First-principles data

| formula | symmetry | system | theory | remark | result |
|---|---|---|---|---|---|
| Hg1 Se4 Zn3 | #156 | - | r2SCAN+D4 | - | computed largest Eg near the Fermi energy 0.721 eV; computed energy separation between the highest filled and lowest empty states 0.721 eV |
| (110)-oriented Ga1 Hf3 N1 surface | #63 | 9.5-Å-thick slab | r2SCAN meta-GGA | - | work function φ 3.53 eV |
| Au2AgZn | P4/mmm | (110) surface, 6.3 Å film | HSE06 hybrid DFT | doubtful: it includes the strain energy of another functional's geometry | specific surface energy 0.90 J/m2 |
| SrGe2 | R-3m | (11-20) surface, 4.1 Å film | optPBE-vdW | - | work function φ 3.36 eV |
| K2NaInAs2 | C2/c | neutral Na interstitial, 24-atom cell | DFT (PBEsol) | - | computed largest Eg near the Fermi energy 0.514 eV; computed energy separation between the highest filled and lowest empty states 0.000 eV |
| InAl4AsSbP3 | Cm | - | HSE06 hybrid DFT | - | mean bond length at the Sb site for 4-fold coordination 2.622 angstrom; mean bond length at the P site for 4-fold coordination 2.426 angstrom |
| Mo1 S3 Te1 V1 | #187 | Re atom occupying a Mo lattice site (Re_Mo) (next to 6 S), 1 in every 6 substituted | r2SCAN meta-GGA | - | density of states within about 0.4 eV of the Fermi energy 0.416 states/eV per atom; spin polarization around the Fermi energy -25.73 %; total spin magnetic moment of the cell 5.19 Bohr magnetons; maximum local spin moment 0.877 Bohr magnetons |
| BaSrPdAg | F-43m | (110) surface, 10.8 Å film | DFT (PBEsol) | - | specific surface energy 0.48 J/m2 |
| Cd4 Hg1 S3 Te2 | #8 | - | SCAN+rVV10 | doubtful: it includes the strain energy of another functional's geometry | enthalpy of formation -0.54 eV/atom |
| Cl3 I1 O4 Pu4 | #107 | - | SevenNet-0 (machine-learned potential) | - | isotropic shear modulus μ (Hill approximation) 16.24 GPa; modulus of elasticity (Hill average) 40.84 GPa; highest Gamma-point phonon wavenumber of the calculated cell 496.5 cm^-1; Poisson's ratio (Voigt–Reuss–Hill average) 0.258; longitudinal sound velocity vl (polycrystalline) 2.403 km/s; polycrystalline shear wave velocity 1.373 km/s |
| (11-20)-oriented As1 Ga3 In1 Sb3 surface | #160 | 4.3-Å-thick slab | r2SCAN meta-GGA | - | electron affinity (EA) 3.77 eV |
| Ni1 Sn2 Y6 | #189 | Ge atom occupying a Sn lattice site (Ge_Sn), 1 in every 6 substituted | PET-MAD-S 1.6 (machine-learned potential) | - | substitution energy 0.07 eV |
| Te4 Tl4 Zr1 | #2 | - | HSE06 hybrid DFT | - | computed Eg 0.88 eV |
| Pt1 V3 Zr2 | #194 | neutral vanadium vacancy (Vac_V), relative to the pure elements, supercell of 36 atoms | DFT (PBEsol) | - | formation energy E_f 2.74 eV |
| (101)-oriented Bi1 Lu2 O2 surface | #139 | 3.6-Å-thick slab | HSE06 hybrid DFT | doubtful: it includes the strain energy of another functional's geometry | specific surface energy 0.87 J/m2 |
| Al2 Co5 Cu3 | #6 | - | EAM (force field) | - | K0 103 GPa |
| Ag3 Fe5 Ni1 Pt1 | #25 | - | HISS | doubtful: it includes the strain energy of another functional's geometry | ΔH_mix relative to Fe5Pt4Ni (Pmmm) and Fe5Ag4Ni (Pmmm) -14.38 meV/atom |
| C1 Mg1 Sc1 Zr2 | #123 | Si atom occupying a C lattice site (Si_C), 1 in every 6 substituted | r2SCAN meta-GGA | - | density of states within about 0.4 eV of the Fermi energy 0.636 states/eV per atom |
| Ag1 P2 Sc1 Se6 | #163 | two-dimensional (2D) nanosheet, 1L | r2SCAN+D3(BJ)-ATM | - | electron affinity (EA) 4.00 eV |
| Au5 Ca1 Mg1 | #119 | - | PET-OMAD-S (machine-learned potential) | - | stiffness matrix element C44 19.96 GPa; highest Gamma-point phonon wavenumber of the calculated cell 302.8 cm^-1; Poisson's ratio (Voigt–Reuss–Hill average) 0.371; longitudinal sound velocity vl (polycrystalline) 3.290 km/s; polycrystalline shear wave velocity 1.491 km/s; Debye temperature from elastic constants 188.2 K |
| CdIn7Se8 | P-6m2 | close pair | HISS | - | computed largest Eg near the Fermi energy 1.428 eV; computed energy separation between the highest filled and lowest empty states 1.428 eV |
| In1 Pd1 | #12 | Pb atom occupying an In lattice site (Pb_In) (next to 5 In and 6 Pd), 1 in every 15 substituted | DFT-LDA | doubtful: it includes the strain energy of another functional's geometry | substitution energy 0.64 eV |
| Cd5 S1 Te4 | #160 | - | HSEsol | - | computed Eg 0.98 eV |
| Ti1 W2 | #139 | - | PBEsol+DMFT | - | maximum dynamically screened moment of a d shell in the paramagnetic state 0.109 Bohr magnetons; largest equal-time local magnetic moment of any d shell 1.595 Bohr magnetons; m*/m_band 1.048 |
| Ga2 In1 Se1 Te2 | #8 | two-dimensional (2D) nanosheet, 2 ML | TASK | - | computed Eg (direct) 2.090 eV |
| Ag3 Al2 Cu1 | - | slab model of the (110) surface, roughly 9 angstroms thick, using the ordered phase's crystallographic axes | HSE06 hybrid DFT | - | computed Eg 0.00 eV |
| La2 Pb1 Pd2 | #127 | Au atom occupying a Pd lattice site (Au_Pd), 1 in every 12 substituted | r2SCAN meta-GGA | - | lattice parameter a 8.066 angstrom; lattice parameter c 3.915 angstrom; mean distance between the dopant and its 9 nearest neighbours 3.136 angstrom; relative change in mean atomic volume 0.639 % |
| CoMg3In | P4/mmm | - | HSE06 hybrid DFT | - | volume per atom 22.1 Å3/atom |
| (100)-oriented Cs4 H1 I1 Te1 surface | #107 | 8.5-Å-thick slab | HSE06 hybrid DFT | - | ionization potential 2.85 eV |
| Mg6 S1 Se5 | #157 | - | r2SCAN meta-GGA | - | enthalpy of formation -1.50 eV/atom |
| zircon (ZrSiO4) | - | Fe atom occupying a Zr lattice site (Fe_Zr), 1 in every 6 substituted | HSE06 hybrid DFT | - | computed energy separation between the highest filled and lowest empty states 0.000 eV; maximum local spin moment 4.278 Bohr magnetons |
| Cr5 Cs1 S8 | #12 | Cl atom occupying a S lattice site (Cl_S) (site 1 of 4), 6.25% Cl doping | r2SCAN0 | not the ground state; doubtful: the k-mesh, or the interpolation on it, may be too coarse | computed energy separation between the highest filled and lowest empty states 0.915 eV |